First-principles data

GW (G0W0 from PBE) predicts that In1 Se2 Tl1 (space group I4/mcm, tetragonal) has a calculated Eg (direct) of 0.939 eV. As measured, In1 Se2 Tl1 (I4/mcm) has a smallest direct gap of 1.36 eV (TlSe type, single crystal, forbidden direct transition fit, optical absorption).